Simulation summary

At the r²SCAN+rVV10 level, the ligand transfer F* + Zn(CH3)2 → CH3* + ZnF(CH3), which hands CH3 to a top Al atom (originally bonded to 2 O and 2 F) on a-Al<sub>2</sub>O<sub>3</sub> with 7.2 F/nm² (1.11 nm^2 surface supercell) (remark: this method missed its lab check on barriers; a more strongly bound state lies off this path; one patch of a glass that a learned potential made; the surface is metastable, as it has a lower form) shows an overall barrier (largest rise from any state to a later one, desorption included) of 1.78 eV. At the rev-vdW-DF2 level, C migration (inward) at Al<sub>3</sub>Ti(110) (Al termination) (1.4 × 10¹⁴ C atoms/cm², from the preferred adsorption site to the preferred site up to 2.15 Å below the surface) (remark: not checked against measurements) shows an overall barrier (without zero-point energy) of 0.45 eV and a zero-point correction to the barrier of -0.02 eV. At the rev-vdW-DF2//r²SCAN+rVV10 level, the ligand transfer F* + Si(CH3)3(OCH3) → OCH3* + SiF(CH3)3, which hands OCH3 to a top Li atom (originally bonded to 5 F) on LiF(100) (1.18 nm^2 surface supercell) (remark: r2SCAN+rVV10 missed its lab check on barriers; a lower path may exist; a surface atom is also pulled from its site; the product has a lower form) shows an overall barrier (largest rise from any state to a later one, desorption included) of 2.85 eV. At the RPBE//r²SCAN+rVV10 level, the reaction OH* + phenol → OPh* + H2O (surface group's replacement) on hydroxylated wurtzite ZnO(0001) (5.6 bridging OH nm⁻²) (periodic surface cell, 1.08 nm²) (remark: not checked against measurements; no saddle was found; the barrier from the intact adsorbed state is unknown; the polar slab has an unscreened field; the product isn't quite the equation's) shows an overall barrier (largest rise from any state to a later one, desorption included) of 0.76 eV.